DFT results

Compound	Space group	System	Theory	Remark	Result
BFe6Ge2	#189	-	r2SCAN meta-GGA	-	mass density 7.97 g/cm^3; energy above the convex hull of competing phases 22 meV per atom; crystal binding energy relative to isolated atoms 4.76 eV per atom; N(EF) 0.51 per eV per atom
Pt2W	#71	-	r2SCAN meta-GGA	-	room-temperature resistivity 16 μΩ cm
CdGaPS	P3m1	-	r2SCAN meta-GGA	-	total magnetic moment per atom 0.0 μB/atom
Ti3O3N2	Cmcm	(023) surface	r2SCAN+rVV10	-	surface energy σ 1.2 J m-2
Al2Cd5Te8	#119	-	time-dependent r2SCAN	-	TDDFT principal electron energy-loss peak position 14.0 eV
OSbSc2	#59	-	r2SCAN meta-GGA	-	E_form -2.2 eV per atom
FeSi-type OsSi	-	(111) slab	r2SCAN meta-GGA	may be polar	surface energy σ 2.5 J m-2
AgHf2	#139	-	the Boltzmann equation for a metal (on r2SCAN's electron-phonon coupling, with PBEsol's spin-orbit correction)	-	conduction-electron mean free path at 300 K calculated with r2SCAN plus any correction for spin-orbit interaction 12.0 nm; intrinsic (phonon-limited) resistivity ρe-ph at T = 300 K (r²SCAN plus SOC correction, if any) 19.89 μΩ cm; r2SCAN resistivity of a square wire of width 8 nm at 300 K, including any spin-orbit correction 44.0 μΩ cm; τ_Drude (300 K, r2SCAN, SOC-corrected where applicable) 20.0 fs; ρ_max/ρ_min over crystal directions 1.12; phonon-limited resistivity along the most conductive direction at 300 K 19.16 μΩ cm